Computed values

When Mn on Ga's site next to a vacancy of N in wurtzite GaN (P63mc) (charge +1, spin 2, about Cs symmetry, nucleus: Ga with 4 N at 1.94 to 1.98 Å, 3.19 Å from the atom with the most spin, mean of 2 alike) is calculated with DD-PBE0 on HSE06 geometries, the ⁶⁹Ga quadrupole coupling constant is 9.45 MHz and the ∫(ρ↑ − ρ↓) dV over the atom's Voronoi cell is 0.010 electrons.

When the Si_Ga–Li_Ga pair in beta-Ga2O3 (charge +1, spin 1, on the Ga site with 4 O at a mean 1.84 Å and the Ga site with 4 O at a mean 1.84 Å, about C1 symmetry, nucleus: Ga with 4 O at 1.82 to 1.90 Å, 3.52 Å from the atom with the most spin) is calculated with DFT-HSE06, the ⁶⁹Ga quadrupole coupling constant is -24.3 MHz, the η_EFG is 0.87, the ∫(ρ↑ − ρ↓) dV over the atom's Voronoi cell is -0.006 electrons, the N_s↑ − N_s↓ in the atom's PAW sphere is -0.005 electrons, the net p-electron spin within the atom's projector augmented-wave sphere is -0.010 electrons and the d-orbital spin population in the atom's PAW sphere is 0.005 electrons.